DFT results

amorphous form of InGaZnO4, O atom (bonded to 1 In and 2 Ga; 2.93 Å from the defect) at interstitial H (charge -1; as a hydroxyl; nearest metals Zn at 2.6 Å, Zn at 2.7 Å, In at 2.7 Å, Ga at 3.1 Å and Ga at 3.3 Å) by LAK on r2SCAN geometries (remark: such values missed their lab check; a learned potential made the glass; metals trap two of the electrons, and in HSE06 such forms are almost never as stable as charge +1; includes a lasting rearrangement of the glass) → NQCC C_Q for ¹⁷O 3.15 MHz
fcc Cu(111) / Ti-terminated Mn5Si3-type Ti5Si3(10-10) junction, lower crystal first, 20:3 ratio of surface cells, max. strain 1.8%, 3° between close-packed directions of adjacent crystals by LDA + Landauer transport (remark: the same calculation in r2SCAN missed its lab check on sharp joins of pure metals; an idealized interface; its magnetic state is unsure) → RA_↑ 6.17 fΩ m², RA_↓ 6.17 fΩ m²
amorphous HfO2 with 6.7 OH per nm², recoil ejection of OH from the surface, OH launched as a whole with 6.675 eV along the outward normal, its O having 1 bond to surface Hf and lying 0.54 Å below the outermost atom, 1.19 nm² surface cell, T = 0 K, single trajectory by r2SCAN molecular dynamics (remark: a learned potential made the glass) → magnetization integrated over the atomic spheres of the OH at 6.35 fs 0.00 Bohr magnetons, magnetization integrated over the atomic spheres of the OH at 13.46 fs 0.00 Bohr magnetons, magnetization integrated over the atomic spheres of the OH at 20.19 fs 0.00 Bohr magnetons, magnetization integrated over the atomic spheres of the OH at 29.11 fs 0.00 Bohr magnetons, magnetization integrated over the atomic spheres of the OH at 39.61 fs 0.00 Bohr magnetons, magnetization integrated over the atomic spheres of the OH at 51.61 fs 0.33 Bohr magnetons
gas-phase reaction SiH2I2 → SiHI + HI by r2SCAN-D4//PBE0-D3(BJ) → heat of reaction at 298 K (ΔH, negative if exothermic) 266.3 kJ mol⁻¹
corundum (Al2O3), interstitial O (O(i)), charge +2, spin 1, about C1 symmetry, nucleus: O with 4 Al at 1.91 to 2.18 Å and 1 O at 2.11 Å, 2.11 Å from the atom with the most spin by r2SCAN on HSE06 geometries (remark: a lower, rearranged state exists; the ground state is unsure) → oxygen-17 quadrupole coupling constant (QCC) -7.24 MHz, spin density integrated over the atom's Voronoi cell 0.523 electrons
first intermediate in the aqueous cleavage of the Si-N bond of SiCl(OH)2-NHSiH3 (a cluster model of nitride with leftover Cl) by water, 3 further explicit waters, in pure water, associative path; at this point: adduct by B3LYP-D4/C-PCM → Si–N(leaving group) distance 1.713 angstrom
single Al adatom at a step running parallel to the close-packed rows of Al(100) by RPBE → energy at the lower step edge relative to the terrace -0.240 eV
α-cristobalite SiO2(101) with 4.9 single silanols per nm², etch step (*NH)3SiF + HCl(g) → (*NH)2SiClF + *NH2 (HCl breaking the Si-N back bond; NH in place of three of the site's O neighbours), 1.63 nm² cell by r2SCAN+rVV10 (remark: the saddle covers only a later part of the step) → zero-point correction to the activation barrier from the adsorbed state 0.14 eV, zero-point vibrational energy correction to the TS energy, with separated reactants as the zero of energy 0.20 eV
amorphous WO3 slab with a surface OH density of 4.1 per nm², modeling the native oxide on tungsten, reaction O-H* + HfCp2Cl2 → O-Hf(C5H5)2Cl* + HCl (HfCp2Cl2 = dichlorobis(cyclopentadienyl)hafnium), 1.46 nm² periodic slab, gas held at 10 Pa by transition-state theory on r2SCAN+rVV10 (remark: not checked against measurements; a structure isn't fully relaxed; one patch of a glass that a learned potential made) → Arrhenius activation energy for product desorption into the gas phase at 250 °C 0.50 eV, log10(A_des / s⁻¹) for the gaseous product at 250 °C 15.3, log10 of the first-order rate constant for desorption of the gaseous product in s⁻¹ at 250 °C 10.5
amorphous indium gallium zinc oxide with an atomic ratio of In:Ga:Zn = 2:3:1, O atom (bonded to 2 In, 1 Ga and 1 Zn at 1.96 to 2.48 Å), defect-free quenched configuration #2 by LAK on r2SCAN geometries (remark: such values missed their lab check; a learned potential made the glass) → NQCC C_Q for ¹⁷O 3.50 MHz
intermediate (INT) along the aqueous-phase pathway for Ge–O bond breaking by the OH⁻ anion in the Ge(OH)2F-OGe(OH)3 cluster model of GeO2, 3 further explicit waters, etchant at 1 mol/L, associative path; at this point: adduct by B3LYP-D4/C-PCM → Ge–O(leaving group) distance 1.878 angstrom
Ga-Zn-O in the amorphous phase (Ga:Zn at. ratio 5:1), Ga atom (bonded to 4 O; 3.87 Å from the defect) (the lower in coupling of 2 such) at an O vacancy holding one H (charge -1; as H on metal; the missing O was bonded to 3 Ga; nearest metals Ga at 1.6 Å, Ga at 1.8 Å, Ga at 2.1 Å, Ga at 3.4 Å and Ga at 3.4 Å) by HSE06 on r2SCAN geometries (remark: such values missed their lab check; a learned potential made the glass; metals trap two of the electrons, and in HSE06 such forms are almost never as stable as charge +1) → ⁷¹Ga C_Q 8.4 MHz
reactant complex of the gas-phase abstraction Pt(MeCp)(CH3)3 + CH3 → Pt(cyclo[C(CH2)CHCHCHCH])(CH3)3 + CH4, 2S+1 = 2 by ωB97X-D3(BJ) → r(C–H) of the scissile bond 1.10 angstrom, Mayer bond order (MBO) of the C–H bond cleaved during the reaction 0.96, C-H bond distance (bond that forms during the reaction) 2.81 angstrom, Mayer bond order of the C–H bond formed in the reaction 0.03
the reaction SiH2F2* → SiH2F* + F* on Si-terminated hexagonal MoSi2(10-11) by RPBE//rev-vdW-DF2 → intrinsic activation energy of the surface step, from the adsorbed reactant 1.04 eV, transition-state energy referenced to the vapour-phase reactant 1.12 eV
beta-N4Si3, Re at the Si position (Re(Si)), M_tot = 1 μ_B at q = +2, M_tot = 2 μ_B at q = +1 by HISS (remark: such values missed their lab check) → vertical photoluminescence energy for electron capture at charge +2 4.76 eV, vertical optical transition energy for electron ionization at q = +1 6.47 eV, vertical transition energy for radiative hole capture, initial charge state +1 0.15 eV, vertical photoionisation energy for hole release from charge state +2 1.87 eV
reaction Ti(NH2)CpCl* → TiCp(NH)Cl* + H* on N/Ti-terminated TiN(100) by RPBE//rev-vdW-DF2 (remark: this method puts whole depositions too far uphill) → ΔE of reaction with adsorbates at infinite separation 0.42 eV
an isolated pair of neutral Co and Zn atoms, lowest electronic state found, relative to the separate atoms by scalar-relativistic Hartree-Fock (remark: not checked against measurements) → pair potential V(r) at r = 1.2 Å 40.66 eV, pair potential V(r) at r = 1.3 Å 26.80 eV, pair potential V(r) at r = 1.4 Å 18.17 eV, pair potential V(r) at r = 1.5 Å 12.68 eV, pair potential V(r) at r = 1.6 Å 9.092 eV, pair potential V(r) at r = 1.8 Å 5.120 eV
rutile TiO2 with 1 Ti replaced by Ba and 1 oxygen vacancy in a supercell of 8 formula units, most stable of the configurations tested, unstressed, monoclinic Cm, axes as in ideal rutile with a ≤ b by PBEsol on r2SCAN+rVV10 geometries (remark: not checked against measurements; the rutile cell is partly reconstructed) → average oxygen Born charge along a -2.52 e, ⟨Z*bb⟩ of O -2.52 e, ⟨Z*cc⟩ of O -2.85 e
3C-SiC:Al (F-43m, [Al] = 1.8×10²¹ cm⁻³, 3.7% of Si sites), periodic neutral impurities, r2SCAN lattice of the undoped host, spin-orbit coupling neglected by DFT-r2SCAN (remark: not checked against measurements) → p/NA 1
4H-SiC in P63mc, B on C's site, 4H polytype, quasi-cubic (k) C site, neutral, 1 unpaired electron, 1e20 defects/cm³, 300 K, relaxation-time approximation by PBEsol (partly with r2SCAN force constants) + T-matrix and Boltzmann transport (remark: the same calculation in r2SCAN missed its lab check; leaves out scattering by the defect's spin or reorientation; rough, as its electronic state depends on the k-points; the force constants are rough; sensitive to a small gap between the defect's levels) → phonon frequency at 50% cumulative lattice thermal conductivity 3.7 THz, phonon MFP Λ at κ_cum/κL = 50% 810 nm
gas-phase dissociation B(tBu)Cl2 → B(tBu)Cl + Cl by ωB97M-V//ωB97X-D3(BJ) (remark: not checked against measurements) → bond strength (BDE, 0 K) 5.31 eV
gas-phase reaction Ru(Me-amd)2(CO)2 → RuH(Me-amd)(CO)2 + CH3NC(CH3)NCH2, Me-amd: N,N'-dimethylacetamidinate by CCSD(T)//PBE0-D3(BJ) (remark: not checked against measurements) → ΔH_rxn at 298 K 190.6 kJ mol⁻¹
bare Si(100), with buckled dimers (p(2×2)), band of the umbrella of CH3 bonded to N (mixed with the antisymmetric deformation of CH3 bonded to Si; 2 modes per cell) at the reacting site after the step SiMe3(NMe2) → SiMe3* + NMe2*, 1.2 nm² cell by DFT-PBEsol (remark: not checked against measurements; the product may have lower forms) → out-of-plane IR intensity per cell 2.9 km/mol
the gas-phase ion-pair formation e⁻ + allyl → CH2=C=CH2⁺ + H⁻ + e⁻, parent molecule: allyl radical by ωB97M-V//ωB97X-D3(BJ) (remark: not checked against measurements) → thermochemical reaction threshold ΔE(0 K) 11.05 eV